DFT results

## the reaction HCOOH* + Cl* → HCOO* + HCl* on Cu(111)
RPBE//rev-vdW-DF2 results
remark: not checked against measurements
reaction energy with each species adsorbed separately: 0.60 eV